First-principles data

BeCd2Hg3Te6 in P3m1 by r²SCAN (remark: without LO-TO splitting) → highest zone-center phonon frequency 459 cm⁻¹
TiRuNiZn in Pmmm by optPBE-vdW (remark: without LO-TO splitting) → highest zone-center phonon frequency 258 cm⁻¹
Na$_2$MgGeTe$_4$ in I$\bar{4}$ by GGA-PBEsol (remark: without LO-TO splitting) → highest zone-center phonon frequency 279 cm⁻¹
YGe$_2$TaO$_8$ in I$\bar{4}$ by r²SCAN (remark: without LO-TO splitting) → highest zone-center phonon frequency 802 cm⁻¹